Calculated properties

Within PBEsol on r2SCAN geometries, an extra Ag atom in amorphous Ni55W45 (relaxed from the largest voids, mean over sites) (remark: not checked against measurements; a learned potential made the glass) is found to have a solution energy relative to bulk Ag of 1.39 eV.

Within PBEsol on HSE06 geometries, the complex formed by a Nb atom occupying a Zr lattice site and a F atom occupying an O lattice site in m-zirconia (charge +1, spin 1/2, on the O site with 3 Zr at a mean 2.09 Å, about C1 symmetry, nucleus: Zr with 7 O at 2.05 to 2.29 Å, 3.37 Å from the atom with the most spin) (remark: not checked against measurements) is found to have a ⁹¹Zr nuclear quadrupole coupling constant (NQCC) of -25.0 MHz.

The reaction W(CO)5* → W(CO)4* + CO* (further dissociation; following W(CO)6 → W(CO)5* + CO*; the grafted W is bonded to four W of the surface) on pristine W(110) surface (1.13 nm² cell) was studied in transition-state theory on rev-vdW-DF2//r2SCAN+rVV10 (remark: not checked against measurements), where its log10[k(100 °C)/s⁻¹], starting from the first state of the path equals 9.3, its log10[k(200 °C)/s⁻¹], starting from the first state of the path equals 10.1, its log10[k(300 °C)/s⁻¹], starting from the first state of the path equals 10.6 and its log10[k(400 °C)/s⁻¹], starting from the first state of the path equals 10.9.

Rh(CH2CHCH2)(CO)2 + HF → RhH(CH2CHCH2)F(CO)2 (gas phase, oxidative addition) was studied in ωB97X-D3(BJ), where its Hirshfeld stockholder charge of the first reactant's rhodium atom equals 0.16 e, its F–H interatomic distance for the bond undergoing reaction in the second reactant equals 0.93 Å, its Mayer bond order in reactant 2 of the F–H bond involved in the reaction equals 0.97 and its charge on the fluorine centre in the second reactant by Hirshfeld partitioning equals -0.22 e.

Within r2SCAN+rVV10, an adatom of Ni on free-standing monolayer SnS (puckered) (remark: the same atoms are lower as another defect; not checked against measurements) is found to have a binding energy of the free neutral atom to the sheet (positive if bound) of 3.47 eV.

Within DFT-HSE06, In on Hf's site next to In on Hf's site in monoclinic HfO2 (space group P21/c) (in its lowest form at each charge) (remark: the pair may not be bound; not checked against measurements) is found to have a relaxation volume ΔV_rel of the -2 charge state, Fermi energy at the valence band edge of 7.6 Å^3, a relaxation volume in charge state -2 with the Fermi level at the conduction band minimum of 7.5 Å^3, a biaxial strain coefficient of the formation energy ((001) plane, tensile strain positive) in charge state -2, Fermi energy at the valence-band maximum of -161 meV/% and a formation energy change per unit tensile strain under [100] uniaxial stress, q = -2, EF at the valence band maximum of -115 meV/%.

Within DFT-r2SCAN, P on Te's site next to interstitial H in ZnTe (space group F-43m) (charge 0, C3v symmetry, local vibrational mode: the 6th highest of 7 found about its light atoms, mostly of atoms other than the defect's H and P, 2-fold degenerate, in a phonon gap) (remark: the defect has a further local mode, which wasn't calculated) is found to have a kinetic energy fraction of the mode localised on the largest contributor of the 3 Zn neighbours at 2.35 Å from the defect P of 0.18, a 2nd highest kinetic energy distribution (KED) fraction among the 3 zinc atoms 2.35 Å from the defect's phosphorus of 0.18, a fraction of the mode's kinetic energy on a Zn atom 2.35 Å from the defect's P atom (3rd largest fraction among 3 such atoms) of 0.17, a fraction of the mode's kinetic energy on a nearby Te atom (largest contribution among 4 such atoms) of 0.04, a mode kinetic energy fraction on the 2nd-largest contributor of 4 nearby Te atoms of 0.04 and a fraction of the mode's kinetic energy on a nearby Te atom (3rd largest contribution among 4 such atoms) of 0.04.

Within RPBE on r2SCAN+rVV10 geometries, one Al atom on free-standing monolayer 1T-SnS2 with two S vacancies, one in each face and as close as they can be (remark: not checked against measurements; a lower state that displaces an atom of the sheet isn't counted) is found to have a through-plane migration barrier across the sheet from the deepest site of 1.44 eV.

Within r2SCAN ΔSCF, the nearest metal to an H on metal at interstitial H (charge -1) in amorphous gallium zinc oxide with an atomic Ga:Zn ratio of 1:1 (remark: not checked against measurements; a learned potential made the glass; some sites aren't minima in HSE06; some sites include a lasting rearrangement of the glass; most sites probably have a lower form) is found to have a dispersion (1 s.d.) of zinc 2p core-level shifts among the 25 such sites occupied by zinc of 0.30 eV.

An O atom (bonded to Ru) of intact adsorbed RuO4 on adsorbate-free Pt(111) (coverage 0.94 per nm²) was studied in PBEsol ΔSCF on r2SCAN+rVV10 geometries (remark: not checked against measurements; a charge-transfer final state, so the main line may lie higher), where its O 1s binding energy shift relative to O bonded to Ru in gas-phase RuO4 (work function of the adsorbate-free surface added) equals -4.19 eV.

Within DFT-r2SCAN, a Ga atom (bonded to 4 O; 3.87 Å from the defect) at an O vacancy (charge +2; the missing O was bonded to 1 In, 1 Ga and 1 Zn; nearest metals In at 2.1 Å, Ga at 2.4 Å, Zn at 2.7 Å, Ga at 3.6 Å and Ga at 3.7 Å) in amorphous InGaZnO4 (cooled at 3 K/ps) (remark: not checked against measurements; a learned potential made the glass; includes a lasting rearrangement of the glass; without the cell's charged background, about 0.2 eV higher per unit of positive charge; with the core hole its sign may differ) is found to have an initial-state ΔBE(Ga 1s) vs. the Ga mean in the defect-free film of 0.34 eV and an initial-state chemical shift of the Ga 1s XPS binding energy from the same atom's defect-free value of 0.49 eV.

The complex formed by the F interstitial and S at a substitutional site in silicon (charge 0, spin 1/2, about Cs symmetry, nucleus: S with 3 Si at 2.31 Å and 1 F at 2.47 Å, part of the defect, 2.31 Å from the atom with the most spin) was studied in PBEsol on HSE06 geometries (remark: probably depends on the cell's size; sensitive to the k-mesh), where its CQ(³³S) equals 22.1 MHz and its spin-up minus spin-down electron count in the atom's Voronoi cell equals 0.033 electrons.